First-principles data

Within DFT (r2SCAN), γ-MnS (P63mc) (at a pressure of 1 GPa) (remark: not the ground state) is found to have a magnetic moment of 2.50 μ_B/atom. Pd6MnTa (P4/mmm) (at a pressure of 15 GPa) was studied in DFT (r2SCAN), where its magnetic moment equals 0.58 μ_B/atom.